Calculated properties

monoclinic HfSn2S4Se2 (space group C2/m); HSE06+D3(BJ) (remark: doubtful: it includes the strain energy of another functional's geometry); E_f: -0.89 eV atom⁻¹
OsRu8As6 (space group R-3); LDA (remark: doubtful: it includes the strain energy of another functional's geometry); E_f: 0.11 eV atom⁻¹
triclinic ZnAs2F12 (space group P-1); SCAN+rVV10 (remark: doubtful: it includes the strain energy of another functional's geometry); E_f: -2.33 eV atom⁻¹
orthorhombic Ti12SnPb3 (space group Imm2); HSE06 (remark: doubtful: it includes the strain energy of another functional's geometry); E_f: -0.14 eV atom⁻¹
orthorhombic Sc3Mn2IrSnGe2 (space group Amm2); TPSS (remark: doubtful: it includes the strain energy of another functional's geometry); E_f: -0.62 eV atom⁻¹
monoclinic Hg3CdSeSTe2 (space group Pm); TM (remark: doubtful: it includes the strain energy of another functional's geometry); E_f: -0.16 eV atom⁻¹
tetragonal NaBeP (space group P4/nmm); vdW-DF3-opt1; E_f: -0.50 eV atom⁻¹
trigonal HgZn2S2Se (space group P3m1); LDA (remark: doubtful: it includes the strain energy of another functional's geometry); E_f: -0.56 eV atom⁻¹
rhombohedral PbSnPo2 (space group R-3m); r²SCAN; E_f: -0.24 eV atom⁻¹
orthorhombic Co2Te2ClBr (space group Pmm2); LDA (remark: doubtful: it includes the strain energy of another functional's geometry); E_f: -0.46 eV atom⁻¹
Y2Ni2Sn (space group Immm); HSE06 (remark: doubtful: it includes the strain energy of another functional's geometry); E_f: -0.65 eV atom⁻¹
monoclinic Ni8CuAu (space group C2/m); PET-OMat-S (machine-learned potential); E_f: 0.05 eV atom⁻¹
monoclinic K2SrZn2Se2S2 (space group Cm); r²SCAN; E_f: -1.41 eV atom⁻¹
monoclinic Pb2Cd2Sn4Te3S5 (space group Cm); HSE06 (remark: doubtful: it includes the strain energy of another functional's geometry); E_f: -0.38 eV atom⁻¹
rhombohedral CuBiSeTe (space group R-3m); TM (remark: doubtful: it includes the strain energy of another functional's geometry); E_f: -0.17 eV atom⁻¹
orthorhombic BaZrF6 (space group Cmme); vdW-DF-cx (remark: doubtful: it relaxed to a cell whose proportions differ from the given one's by over 8%); E_f: -4.18 eV atom⁻¹